Cu randomly substituted for Rh in Rh in #225 (2.9 defects per 100 lattice sites) was studied in PBEsol, where its typical nearest-neighbor distance d(Cu–Cu) equals 4.15 Å, its typical separation of Cu from its nearest Rh neighbour equals 2.66 Å and its typical nearest-neighbor distance d(Rh–Rh) equals 2.66 Å.